Computed values

1. B2 adsorbed on Ir(111): rev-vdW-DF2 nearest surface Ir distance from adsorbate B 2.00 Å, adsorbate B–B bond length 1.68 Å